Calculated properties

Within DFT-PBEsol, ordered Ba<sub>2.5</sub>Sr<sub>0.5</sub>BPO<sub>3</sub> (space group P-6m2, No. 187) is found to have a mean electronic relative permittivity of 5.145, a long-wavelength refractive index (mean over directions) of 2.268 and a birefringence (extraordinary less ordinary index) of -0.048. SnSi2O6 (space group C2) was studied in DFT-r2SCAN, where its mean electronic relative permittivity equals 2.659 and its long-wavelength refractive index (mean over directions) equals 1.631.